Computed values

formula  symmetry  system  functional  softest optical mode frequency at q = 0 (negative if unstable) [cm-1]
CdCu₂Sr₂O₂Se₂  I4/mmm  on the lattice of Sr2Cu2ZnO2Se2  MACE-MPA-0 (machine-learned potential)  -137.4
PtSi₄C₄Sn  P3m1  +1% biaxial strain in the (11-20) plane  PET-OMat-S (machine-learned potential)  52.94